First-principles data

* reduced-density amorphous InGaZnO4 (ρ = 5.53 g cm⁻³), Zn atom (bonded to 4 O; 3.68 Å from the defect) at interstitial H (charge +1; as a hydroxyl; nearest metals In at 2.5 Å, Zn at 2.6 Å, Zn at 2.8 Å, Ga at 2.9 Å and Zn at 3.2 Å): r²SCAN (remark: not checked against measurements; a learned potential made the glass; without the cell's charged background, about 0.2 eV higher per unit of positive charge; with the core hole its sign may differ) initial-state Zn 1s core-level binding energy shift relative to the Zn average in the defect-free film -0.03 eV, initial-state ΔBE(Zn 1s) vs. the same atom without the defect -0.14 eV